Ti3Ru4Si [R-3m] / DFT (r2SCAN) / absorption of a small sphere in water (400 to 700 nm): 5.9 μm²/μm³ / absorption of a small sphere in water (700 to 1350 nm): 0.95 μm²/μm³